DFT results

| formula | space group | method | unscreened plasma energy of free electrons [eV] | least unscreened plasma energy over polarisations [eV] | lowest plasmon [eV] | sunlight absorbed by an opaque piece [%] | daylight through a 10 nm film [%] | width of hyperbolic range [eV] |
|---|---|---|---|---|---|---|---|---|
| Y6SbP3S2 | C2/m | r2SCAN meta-GGA | 4.05 | 3.81 | 16.63 | 62 | 59 | 0.00 |